{"compound": "Ta,N-codoped polar orthorhombic Hf0.5Zr0.5O2 (Pca2₁) with Ta on 6.25% of cation sites and N on 3.12% of anion sites", "system": "fully relaxed, one Hf15Zr15Ta2O62N2 SQS, uniform shift-across (SA) switching path through Pbcm, O passing through the cation planes", "method": "r2SCAN meta-GGA", "remark": "not checked against measurements", "switching barrier [meV per formula unit]": 160.1, "energy of the reversed state relative to the start, with the dopants left in place [meV per formula unit]": 7.3, "spontaneous polarization (half the charge switched along c) [μC/cm²]": 68.5}
{"compound": "the gas-phase protolysis TaCl5 + N2H4 → Ta(NH2NH)Cl4 + HCl", "method": "CCSD(T)//ωB97X-D3(BJ)", "remark": "the same calculation in ωB97M-V missed its lab check on activation energies; its basis overbinds saddles with such heavy atoms, so the barrier is probably too low", "transition-state enthalpy at 298 K (relative to the separated reactants, singlet path, step 1 of 2) [kJ/mol]": -8.6}
{"compound": "freestanding HfO2 membrane with (100) faces and 5 cation layers, derived from the cubic Fm-3m polymorph", "system": "clean surface, symmetry-constrained", "method": "r2SCAN+rVV10", "remark": "not checked against measurements; keeps its phase only while its symmetry is held", "effective coordination number in cation layer 1 (counted from the surface, mean of both faces)": 5.1, "effective coordination number in cation layer 2 (counted from the surface, mean of both faces)": 7.2, "effective coordination number in cation layer 3 (counted from the surface, mean of both faces)": 7.8}
{"compound": "the gas-phase ion-pair formation e⁻ + AuMe(CNMe) → Au(CNMe)⁺ + CH3⁻ + e⁻", "system": "CNMe: methyl isocyanide", "method": "CCSD(T)//ωB97X-D3(BJ)", "remark": "not checked against measurements", "thermochemical threshold energy at 0 K [eV]": 9.77}
{"compound": "clean Si(001)-2x1, one As in the nearest non-bonded like site of the top layer", "system": "reaction PH3(g) → PH2* + H* (dissociative adsorption) at the two atoms of one dimer (bare Si and bare Si), in-plane supercell area 2.36 nm²", "method": "transition-state theory on HSE06-D3(BJ)//r2SCAN+rVV10", "remark": "r2SCAN+rVV10 missed its lab check on barriers", "log10 of the rate of crossing the barrier in s⁻¹ (from the gas at 1 Torr, per free site, 1000 °C)": 4.7}
{"compound": "the reaction cyclo[CH(SiH2)CHCHCHCH]* → cyclo[CH(SiH)CHCHCHCH]* + H* on Si-terminated C49-TiSi2(021) (axes a < c < b)", "method": "r2SCAN+rVV10//rev-vdW-DF2", "remark": "not checked against measurements", "reaction energy (each species adsorbed separately) [eV]": -0.57}
{"compound": "La-substituted wurtzite AlN (8.33% of all cation sites) with neighboring c-plane cation layers filled one by one", "system": "stress-free Al44La4N48 supercell, lowest-barrier unconstrained polarization reversal pathway found in 48 f.u.", "method": "r2SCAN meta-GGA", "remark": "not checked against measurements", "switching barrier [meV per formula unit]": 67.0}
{"compound": "amorphous InGaZnO4 of low density (5.53 g/cm³)", "system": "Zn atom (bonded to 4 O; 3.79 Å from the defect) at an O vacancy (charge 0; the missing O was bonded to 2 In and 1 Ga; nearest metals Ga at 1.2 Å, In at 1.8 Å, In at 2.6 Å, Ga at 3.3 Å and Zn at 3.6 Å)", "method": "LAK on r2SCAN geometries", "remark": "such values missed their lab check; a learned potential made the glass", "quadrupole coupling C_Q of ⁶⁷Zn [MHz]": 24.4}